Simulation summary

AlH(CH3)Cl* → AlH(CH3)* + Cl* on Al/Cu-terminated θ-CuAl2(101) by harmonic transition-state theory on optB88-vdW//rev-vdW-DF2 (remark: the same calculation in rev-vdW-DF2 missed its lab check on barriers) → log10 k_fwd (s⁻¹) at 200 °C 11.6, log10 k_fwd (s⁻¹) at 300 °C 11.8, log10 k_fwd (s⁻¹) at 400 °C 12.0, log10(k_rev/s⁻¹) at 300 °C, per site at unit coverages 11.7, log10 γ at 300 °C, γ = reaction probability per gas-surface collision 0.0
reaction Ir(C2H4)2(acac)* → Ir(C2H4)2* + acac* on Ir(211) precovered with 2.2 Si per nm², 1.82 nm² cell, acac: acetylacetonate by harmonic transition-state theory on rev-vdW-DF2 (remark: this method missed its lab check on clean surfaces' barriers; an adsorbed state may be short-lived; may be too fast, as any rise to the separated fragments isn't counted) → log10 k_fwd (s⁻¹) at 200 °C 7.9, log10 k_fwd (s⁻¹) at 300 °C 8.9, log10 k_fwd (s⁻¹) at 400 °C 9.5